Simulation summary

Q: What does SevenNet-0 (machine-learned potential) give for MnYLaKO5 in Imm2, no. 44 (remark: doubtful: the cell and its end members may not have kept one structure)?
A: The energy of mixing ΔE_mix (reference states: KY2MnO5 and KLa2MnO5, both in space group Immm) is 8.537 meV atom⁻¹.